DFT results

[RPBE//r2SCAN+rVV10] α-cristobalite SiO2(101) surface with 4.9 single silanol groups/nm², reaction O-H* + AlBr3 → O-AlBr2* + HBr (first ligand exchange), simulation box cross-sectional area: 1.63 nm2 (remark: r2SCAN+rVV10 missed its lab check on barriers; a lower path may exist): activation barrier (largest rise from a minimum to a saddle) = 0.82 eV, transition-state energy (relative to the separated reactants) = 0.08 eV, reverse barrier (largest rise from a minimum to a saddle) = 0.52 eV